cubic SSnTe in #216; DFT (PBEsol); K<sub>0</sub>: 35 GPa
cubic ordered GaAs<sub>0.25</sub>Sb<sub>0.75</sub> in #215; PET-OMat-S (machine-learned potential); K<sub>0</sub>: 47 GPa